First-principles data

Within DFT (PBEsol), TiZrSrBaO₆ (space group I4̄) (remark: doubtful: the cell and its end members may not have kept one structure) is found to have a mixing enthalpy with respect to I4̄2m BaSrZr₂O₆ and I4̄2m BaSrTi₂O₆ of 5.081 meV atom⁻¹.